Computed values

DFT (r2SCAN) run on near-interface Si_Hf in an a-HfO2/a-In3GaZn2O8 stack, 0.2 Å deep in the a-In3GaZn2O8 layer measured from interface 1, bonded to 6 O (remark: one site in one model; shallow levels aren't counted; includes a wider rearrangement of the stack) finished: q(E_F = E_VBM), a-In3GaZn2O8 = 2 e, equilibrium defect charge in the n-type limit, E_F = E_C of amorphous In3GaZn2O8 = 0.00 e